gaseous Mn(CH3C(O)O)Cp | ωB97M-V//ωB97X-D3(BJ) | multiplicity of the electronic ground state: 6